Within r2SCAN+rVV10, GaAlSe₂ in R3m, rhombohedral is found to have a volume of 24.8 Å³ per atom.

Within r2SCAN+rVV10, vacancy-ordered double perovskite Rb₂TiCl₆ is found to have an energy of formation of -2.19 eV per atom. In the lab, it shows a formation enthalpy of -2.035 eV/atom.